PBEsol run on GeCdZn2O4 in Pm (remark: doubtful) finished: direction-averaged hole mass m_h (harmonic mean) = 1.444 m_0